Simulation summary

According to PBEsol on HSE06 geometries, a complex of Nb substituting for Zr and F substituting for O in monoclinic zirconium dioxide (charge +1, spin 1/2, on the O site with 3 Zr at a mean 2.09 Å, about C1 symmetry, nucleus: Zr with 7 O at 2.05 to 2.29 Å, 3.37 Å from the atom with the most spin) (remark: hardly checked against measurements for such a metal; the isotropic part lacks core polarization) has an axial ⁹¹Zr hyperfine coupling b (A∥ = a + 2b) of -0.62 MHz.